First-principles data

[HSE06 (partly with r²SCAN force constants) + T-matrix and Boltzmann transport] zincblende GaAs, Ti_Ga, charge state +1, free-carrier scattering neglected (remark: the same calculation in r2SCAN missed its lab check on dopants that give free carriers; the defect's scattering is probably a little low; from a small supercell, whose images affect the defect strongly): defect density required to reduce the lattice thermal conductivity by 10% at 300 K = 1.5e+19 cm^-3, defect density required to reduce the lattice thermal conductivity by 50% at 300 K = 2.1e+20 cm^-3
[r²SCAN + T-matrix and Boltzmann transport] zincblende BAs, F_As, charge state -1, 1 unpaired electron, off-center F, free-carrier scattering neglected (remark: this method missed its lab check on dopants that give free carriers; leaves out scattering by the defect's spin or reorientation): defect density required to reduce the lattice thermal conductivity by 10% at 300 K = 3.1e+17 cm^-3, defect density required to reduce the lattice thermal conductivity by 50% at 300 K = 3.2e+18 cm^-3